| Crystal | Case | Method | Remark | Result |
|---|---|---|---|---|
| clean TiN(100) surface | reaction [C2H3O2]* + MoCl5 → Cl* + [C2H3O2]MoCl4* at a full inhibitor layer of acetic acid (bound by AcOH → C2H3O2* + ½ H2; 5.6 per nm²), supercell area of 1.78 nm² | rev-vdW-DF2//r2SCAN+rVV10 | not checked against measurements; its electronic state is in doubt | E(adsorbed products) − E(separated reactants) -0.96 eV |
| decomposition of adsorbed Al(acac)I into adsorbed AlI and adsorbed acetylacetonate on NiAl(110) with Al/Ni termination | acac: acetylacetonate | optB88-vdW//rev-vdW-DF2 | this method puts whole depositions too far uphill | ΔE_rxn (species adsorbed separately) 1.07 eV |
| dissociation of adsorbed CH2C into CHC* and H* on Al-terminated Al3Ti(110) | - | rev-vdW-DF2 | not checked against measurements | ΔE_rxn (species adsorbed separately) 0.49 eV |
| bond cleavage in Mo(NH2)(CO)3* yielding Mo(NH)(CO)3* and H* on the Mo/N-terminated (001) facet of β-phase Mo2N | - | optB88-vdW//rev-vdW-DF2 | this method puts whole depositions too far uphill | ΔE_rxn (species adsorbed separately) -0.08 eV |
| reaction of adsorbed NH3 with adsorbed I to form adsorbed NH2 and adsorbed HI on the Si-terminated (112) surface of MoSi2 in the tetragonal structure | - | rev-vdW-DF2 | not checked against measurements | ΔE_rxn (species adsorbed separately) 1.20 eV |
| CH2C(O)CHCCHC* → CHC(O)CHCCHC* + H* on Ru(0001) | - | rev-vdW-DF2 | not checked against measurements | ΔE_rxn (species adsorbed separately) 0.24 eV |
| bare Mo(110) surface | reaction MoO2Cl2 → MoO2Cl* + Cl*, supercell area of 1.12 nm² | optB88-vdW//r2SCAN+rVV10 | not checked against measurements; other bonds change too | energy change from isolated reactants to adsorbed products, surface annealed -5.30 eV |
| CNH(a) → NH(a) + C(a), CoSi2(111), Si termination | - | RPBE//rev-vdW-DF2 | not checked against measurements; the surface itself rearranges | ΔE_rxn (species adsorbed separately) 1.28 eV |
| Cl transfer from ScCp2Cl* to AlI3* to form ScCp2* and AlClI3* on Al/Sc-terminated Al3Sc(111) | - | rev-vdW-DF2 | this method puts whole depositions too far uphill | ΔE_rxn (species adsorbed separately) 0.76 eV |
| formation of CH3CH(CH3)CH3* and TaCl4* from Ta(CH3CH(CH2)CH3)Cl4* and H* on the Al termination of Al3Ta(110) | - | RPBE//rev-vdW-DF2 | this method puts whole depositions too far uphill; the program warned about an electronic state | ΔE_rxn (species adsorbed separately) -1.72 eV |
| amorphous SiO2 with 4.1 OH per nm² | reaction [C4H12NSi]* + Mo(cht)(CO)3 → [C4H12NSi]Mo(cht)(CO)2* + CO (Mo(cht)(CO)3 = tricarbonyl(cycloheptatriene)molybdenum) at a full inhibitor layer of bis(dimethylamino)dimethylsilane (bound by SiMe2(NMe2)2 + H* → SiC4H12N* + C2H7N; 2.1 per nm²), 1.45 nm² cell | HSE06-D3(BJ)//r2SCAN+rVV10 | not checked against measurements; one patch of a glass that a learned potential made; the reference layer relaxed to a lower form; the slab has a lower form | E(adsorbed products) − E(separated reactants) 0.59 eV; ΔE_rxn (separated reactants → separated products) 0.71 eV |
| surface reaction CH3C(CH3)N* + O* ⟶ CH3C(CH2)N* + OH* on the Co(0001) slab | - | RPBE//rev-vdW-DF2 | not checked against measurements | ΔE_rxn (species adsorbed separately) 0.48 eV |
| dissociation of adsorbed IrF into Ir and F adatoms on Si-terminated IrSi(011) (lattice constants b < a < c) | - | RPBE//rev-vdW-DF2 | this method puts whole depositions too far uphill | ΔE_rxn (species adsorbed separately) -0.99 eV |
| reaction CHNH2* → NH2* + CH* on Ru/Si-terminated CsCl-type RuSi(110) | - | RPBE//rev-vdW-DF2 | not checked against measurements | ΔE_rxn (species adsorbed separately) 0.34 eV |
| Cu2O(100) surface bearing 5.6 bridging OH groups per nm², representing the native oxide of copper | reaction [C2H3O2]* + Hf(NMe2)4 → NMe2* + [C2H3O2]Hf(NMe2)3* (Hf(NMe2)4 = tetrakis(dimethylamido)hafnium) at a full inhibitor layer of acetic acid (bound by AcOH + OH* → C2H3O2* + H2O; 5.6 per nm²), supercell area of 1.43 nm² | optB88-vdW//r2SCAN+rVV10 | not checked against measurements; in the adsorbed product the ligand only bridges to the surface | E(adsorbed products) − E(separated reactants) -0.12 eV |
| Ni–Cl bond scission of NiCl* to Ni* + Cl* over Ni(111) | - | RPBE//rev-vdW-DF2 | this method puts whole depositions too far uphill | ΔE_rxn (species adsorbed separately) 0.12 eV |